First-principles data

compound; symmetry; case; experiment; method; result
ZnSi2O5; P2/c; -; -; r2SCAN+rVV10; "mass density 2.92 g/cm^3; E_hull (compound itself excluded from the hull) 51 meV/atom; energy of cohesion 5.86 eV atom⁻¹"
KCo2Al9; P6/mmm; (10-10) surface, no spin; -; r2SCAN meta-GGA; surface formation energy 1.2 J/m²
LaCeScPN5; Fmmm; -; -; r2SCAN meta-GGA; net magnetization 0.0 Bohr magnetons per atom
K3BiO3; I-43m; -; -; r2SCAN+rVV10; "mass density 4.18 g/cm^3; E_hull (compound itself excluded from the hull) -80 meV/atom; energy of cohesion 3.53 eV atom⁻¹"
MgZn2Te3; I-4m2; -; -; an optimally tuned hybrid (PBE-based); "optimally tuned αSR 38.2 %; Wannier function spread (tuning orbital) 2.88 Å²"
LaAlB4; Pbam; -; -; r2SCAN meta-GGA; heat of formation -0.4 eV atom⁻¹
HgIn2Se2S2; F-43m; neutral missing In atom; -; r2SCAN+rVV10; net moment change per monovacancy (ΔM_vac) 0.96 μB
Ni2GeSi; P21/c; -; -; r2SCAN meta-GGA; volume 13 Å^3/atom
Cd2InGaGe2N6; P1; -; -; DD-r2SCANH with spin-orbit coupling; smallest vertical gap relative to the band gap Eg, both from DD-r2SCANH 0.00 eV
Bi2O3; P23; -; Bi2O3 (β (tetragonal)): Young's modulus 90 GPa (490 nm film on fused quartz, (021) oriented, nanoindentation); r2SCAN meta-GGA; "shear modulus G 26 GPa; Young's modulus 66 GPa"
La2LuZr5S11; Cm; -; -; r2SCAN meta-GGA; volume 21 Å^3/atom
LaCuO2; R-3m; -; -; optB86b-vdW; mass density 5.40 g/cm^3
Sc4HfN5; I4/m; -; -; r2SCAN meta-GGA; heat of formation -2.2 eV atom⁻¹
TaPt9Pb2; P-3m1; -; -; revTPSS; volume 16 Å^3/atom
La7YO12; P3m1; -; -; HSE06 hybrid DFT; heat of formation -3.5 eV atom⁻¹
Zn4Ta2O9; P-3c1; -; -; the study of doping limits (r2SCAN, against HSE06's band edges); "n-type doping limit below the conduction band minimum 0.96 eV; E_pin(p-type) − E_VBM 1.66 eV"
Sc2N; R-3m; (10-14) surface; -; r2SCAN meta-GGA; WF 2.7 eV
Cu2ReBr6; Pnn2; -; -; HSE06 hybrid DFT; computed VBM–CBM gap 2.1 eV
Ca2MgPd13Si2; P4mm; (001) surface; -; r2SCAN meta-GGA; surface formation energy 1.3 J/m²
B8 BaO; -; face: (1 1 4); -; r2SCAN meta-GGA; "surface energy weighted by Wulff facet area fractions 0.66 J/m²; proportion of the equilibrium particle surface occupied by the dominant facet type 43 %; Wulff shape flatness 1.09; elongation of the equilibrium crystal shape 1; particle sphericity from the Wulff construction 0.96; energy of formation of a 5 nm nanocrystal -2.638 eV atom⁻¹"
Ni2AlO4; Fd-3m; neutral missing O atom; -; r2SCAN meta-GGA; net moment change per monovacancy (ΔM_vac) 2 μB
CaVSi2O6; C2/c; neutral missing Si atom; -; r2SCAN+U; net moment change per monovacancy (ΔM_vac) 0.58 μB
Y3Ni2Sn3 (0 1 0) surface; Cmcm; -; -; r2SCAN meta-GGA; "r2SCAN-calculated adsorption energy E_ads for H2O -0.99 eV; r2SCAN-calculated adsorption energy E_ads for NH3 -1.09 eV; r2SCAN adsorption energy difference (H2O minus NH3) 0.11 eV"
CaIrGe (0 0 1) surface; P4/nmm; -; -; r2SCAN meta-GGA; surface formation energy 0.5 J/m²
K2TaNbO6; P-1; -; -; r2SCAN meta-GGA; compression modulus 46 GPa
WIr2; Pbcm; -; -; r2SCAN meta-GGA; "shear modulus G 190 GPa; Young's modulus 486 GPa"
Mn5O8; P63mc; -; Mn5O8 (phase not stated): density 4.85 g/cm³ (293 K); r2SCAN+U; "mass density 4.78 g/cm^3; E_hull (compound itself excluded from the hull) 32 meV/atom"
LiZrTaNbC2S2; P63mc; -; -; r2SCAN meta-GGA; heat of formation -1.2 eV atom⁻¹
K3GaCrN4; Pnna; -; -; r2SCAN meta-GGA; "surface energy weighted by Wulff facet area fractions 0.59 J/m²; proportion of the equilibrium particle surface occupied by the dominant facet type 35 %; Wulff shape flatness 1.08; particle sphericity from the Wulff construction 0.86; energy of formation of a 5 nm nanocrystal -0.311 eV atom⁻¹"
MgPt2Al; P4/mmm; -; -; r2SCAN meta-GGA; "mass density 12.41 g/cm^3; E_hull (compound itself excluded from the hull) 32 meV/atom; energy of cohesion 5.16 eV atom⁻¹; density of states at the Fermi energy 0.21 per eV per atom"
Mg8Cd7Sn16GeP32; P1; -; -; HSEsol; net magnetization 0.0 Bohr magnetons per atom
Ca2PaN3; C2/c; -; -; r2SCAN meta-GGA; compression modulus 134 GPa